crystal, space group, system, functional, remark, result
Cs2RuBrCl5, I4mm, -, PBEsol+DMFT, -, largest paramagnetic-state d-shell local moment at long times 1.759 μ_B; highest instantaneous on-site magnetic moment of the d electrons 2.138 μ_B
LiInRuH6, P312, -, PBEsol+DMFT, -, largest paramagnetic-state d-shell local moment at long times 0.000 μ_B; highest instantaneous on-site magnetic moment of the d electrons 1.296 μ_B
NiIn2, Fm-3m, -, PBEsol+DMFT, -, largest paramagnetic-state d-shell local moment at long times 0.040 μ_B; highest instantaneous on-site magnetic moment of the d electrons 0.944 μ_B; quasiparticle mass enhancement 1.149
Sr2Fe2OS2Cl2, I4/mmm, +1% uniaxial strain along [001], PBEsol+DMFT, -, largest paramagnetic-state d-shell local moment at long times 3.831 μ_B; highest instantaneous on-site magnetic moment of the d electrons 3.855 μ_B
Nb4CN3, P2/m, -, PBEsol+DMFT, -, largest paramagnetic-state d-shell local moment at long times 0.058 μ_B; highest instantaneous on-site magnetic moment of the d electrons 1.607 μ_B; quasiparticle mass enhancement 1.075
TiFeNiAl, F-43m, "+4.5% biaxial strain in the (001) plane, other dimensions held", PBEsol+DMFT, -, largest paramagnetic-state d-shell local moment at long times 0.668 μ_B; highest instantaneous on-site magnetic moment of the d electrons 1.813 μ_B; quasiparticle mass enhancement 1.802
La2Rh4CoNiB2, I4/mmm, -, PBEsol+DMFT, -, largest paramagnetic-state d-shell local moment at long times 0.791 μ_B; highest instantaneous on-site magnetic moment of the d electrons 1.524 μ_B; quasiparticle mass enhancement 2.284
Cr4In, I4/m, -, PBEsol+DMFT, -, largest paramagnetic-state d-shell local moment at long times 0.279 μ_B; highest instantaneous on-site magnetic moment of the d electrons 2.028 μ_B; quasiparticle mass enhancement 1.372
MoCrN, P4/nmm, on the lattice of NbCrN, PBEsol+DMFT, -, largest paramagnetic-state d-shell local moment at long times 0.231 μ_B; highest instantaneous on-site magnetic moment of the d electrons 1.969 μ_B; quasiparticle mass enhancement 1.270
VAu, P4/nmm, at 8 GPa, PBEsol+DMFT, -, largest paramagnetic-state d-shell local moment at long times 0.662 μ_B; highest instantaneous on-site magnetic moment of the d electrons 2.020 μ_B; quasiparticle mass enhancement 1.657
Mn2InC2, Cmmm, -, PBEsol+DMFT, not the ground state, largest paramagnetic-state d-shell local moment at long times 2.646 μ_B; highest instantaneous on-site magnetic moment of the d electrons 3.080 μ_B
BaCoSiO6, P312, -, PBEsol+DMFT, not the ground state, largest paramagnetic-state d-shell local moment at long times 2.657 μ_B; highest instantaneous on-site magnetic moment of the d electrons 2.957 μ_B